DFT results

Task: estimate the r2SCAN with HSE06 band edges result for a vacant Ba site (Va<sub>Ba</sub>) in monoclinic Ba<sub>3</sub>Ca<sub>2</sub>Si<sub>2</sub>N<sub>6</sub> in No. 15 (8f site at (0.06, 0.24, 0.99), most favorable growth conditions for the defect) (remark: further charges may be stable).
Answer: E<sub>f</sub>(q = -1, E<sub>F</sub> = E<sub>VBM</sub>) 4.29 eV and E<sub>f</sub>(q = -2, E<sub>F</sub> = E<sub>VBM</sub>) 5.05 eV

Q: What does hybrid DFT (HSE06) give for ε-GaTe(0001) surface in No. 187 (Te-terminated, with Ga beneath, from the bulk band edges)?
A: The ionization potential is 4.8 eV.
When GaTe (C2/m) is measured, the ionisation energy is 4.95 eV.

Task: estimate the DFT (r2SCAN) result for the (001) surface of Cr3AlB4 in Pmmm (ending in Cr over B and, on the other side, ending in Al over Cr).
Answer: averaged surface energy E<sub>surf</sub> 2.30 J/m2 and tensile surface stress averaged over both faces and all in-plane directions 0.9 N/m

Task: estimate the DFT (r2SCAN) result for a neutral vacant S site (Va<sub>S</sub>) in tetragonal BiCu<sub>3</sub>S<sub>4</sub> in No. 121 (at the S-rich extreme).
Answer: unrelaxed defect formation energy 1.78 eV and change in net magnetic moment 0.0 Bohr magnetons

Task: estimate the r2SCAN+rVV10 result for monoclinic Cs<sub>4</sub>PaO<sub>4</sub> in No. 12.
Answer: energy per unit area required to peel a layer from the bulk 17.4 meV/Å^2, exfoliation energy E<sub>exf</sub> 49 meV/atom, single-layer electronic density of states at the Fermi energy 0.18 per eV per atom, work function W of the 2D sheet 2.30 eV and net moment μ<sub>net</sub> of the free-standing layer 0.90 μB per formula unit

Q: What does r2SCAN+rVV10 with HSE06 band edges give for a vacant Ge site (Va<sub>Ge</sub>) in rhombohedral InGeSe in No. 166?
A: The free-to-bound emission linewidth at 300 K (hole capture in charge state -2) is 0.24 eV.

Q: What does r2SCAN with HSE06 band edges give for a N atom occupying an O lattice site (N<sub>O</sub>) in diopside-type CaMgGe<sub>2</sub>O<sub>6</sub> (at (0.14, 0.03, 0.01), Wyckoff 8f)?
A: The N<sub>unpaired</sub> (q = +3) is 0.00, the N<sub>unpaired</sub> (q = +1) is 0.00, the N<sub>unpaired</sub> (q = 0) is 1 and the N<sub>unpaired</sub> (q = -1) is 0.00.

Task: estimate the hybrid DFT (HSE06) result for an O atom occupying an As lattice site adjacent to a vacant As site (O<sub>As</sub>–Va<sub>As</sub>) in cubic GaAs (remark: the host may rearrange around O_As–v_As(0); O_As–v_As can rearrange into a lower defect; v_As can rearrange into a lower defect).
Answer: E<sub>b</sub> for Fermi level in the middle of the gap (> 0 is attractive) 0.92 eV and E<sub>b</sub> for neutral pair from neutral constituents (> 0 is attractive) 1.56 eV

Task: estimate the DFT (r2SCAN) result for tetragonal Zr<sub>2</sub>NbPd(001) surface in No. 123 (Pd-terminated, with Zr beneath).
Answer: WF 4.3 eV

Task: estimate the hybrid DFT (HSE06) result for the (110) surface of Ru2TiSi in Fm-3m (ending in Ru2TiSi over Ru2TiSi, from the bulk band edges).
Answer: ionization potential 4.1 eV

Task: estimate the r2SCAN with HSE06 band edges result for Ni on Sn's site in Zn2Sn2AsP3 in C2 (remark: further charges may be stable).
Answer: ZPL energy for hole capture by the -2 charge state 0.98 eV, Franck-Condon shift d<sub>FC</sub> for capture of a hole by a center of charge -2 0.14 eV, average phonon energy ⟨ħω⟩ for hole trapping at a defect of charge -2 24 meV, lower limit of the Huang-Rhys parameter for hole capture at q = -2 5.9, classical barrier height E<sub>b</sub> for nonradiative h⁺ capture at q = -2 1.21 eV and PL band maximum ħω_max for radiative capture of a VBM hole in charge state -2 0.83 eV

Q: What does r2SCAN with HSE06 band edges give for a La atom occupying a Ti lattice site (La<sub>Ti</sub>) in anatase (TiO<sub>2</sub>)?
A: The acceptor ionization energy (0/−1) is 1.07 eV and the (0/−1) CTL below the CBM is 2.57 eV.